DFT results

Formula; Symmetry; Functional; E_f [eV per atom]
NbTe₂Zr₂; I4/mmm; r2SCAN+rVV10; -0.76